DFT results

wolframite-type NiMoO4 (P2/c), Hf substituting for Ni, 1 in 4
functional: r²SCAN+rVV10
remark: not the ground state
total magnetic moment per cell: 4 Bohr magnetons
maximum spin magnetic moment on a single atom: 1.583 Bohr magnetons

CsRbAg2ZrTe4 (P2), P substituting for Te (site 1 of 2), 1 in 16
functional: DFT (PBEsol)
remark: doubtful: the moment doesn't fit the electron count, so bands are partly filled on this k-mesh
total magnetic moment per cell: 0.725 Bohr magnetons
maximum spin magnetic moment on a single atom: 0.177 Bohr magnetons

At3Cd (C2), Te atom occupying an At lattice site (Te_At) (site 1 of 4), site fraction 1/24
functional: MS1
total magnetic moment per cell: 1 Bohr magnetons
maximum spin magnetic moment on a single atom: 0.404 Bohr magnetons

CsRbMg2Bi2 (P4mm), neutral Bi vacancy (site 1 of 2), 24-atom cell
functional: DFT (PBEsol)
remark: doubtful
total magnetic moment per cell: 0.332 Bohr magnetons
maximum spin magnetic moment on a single atom: 0.019 Bohr magnetons

HfNbO8V2 (Cm), Cr atom occupying a vanadium lattice site (Cr_V) (6-fold site), site fraction 1/6
functional: hybrid DFT (HSE06)
total magnetic moment per cell: 10 Bohr magnetons
maximum spin magnetic moment on a single atom: 2.538 Bohr magnetons

Ag2CuTaTe4 (P-42m), Zn atom occupying a Cu lattice site (Zn_Cu), site fraction 1/4
functional: DFT (PBEsol)
remark: doubtful
total magnetic moment per cell: 0.092 Bohr magnetons
maximum spin magnetic moment on a single atom: 0.027 Bohr magnetons

BiLuO3 (Pnma), Ti atom occupying a Bi lattice site (Ti_Bi), Ti doping level: 25%
functional: r²SCAN+D3(BJ)-ATM
total magnetic moment per cell: 1 Bohr magnetons
maximum spin magnetic moment on a single atom: 0.143 Bohr magnetons

Cr2Hf2N5Ti (R-3m), neutral Cr-on-Ti antisite (Cr_Ti), 40-atom supercell
functional: DFT (r2SCAN)
remark: doubtful
total magnetic moment per cell: 22.29 Bohr magnetons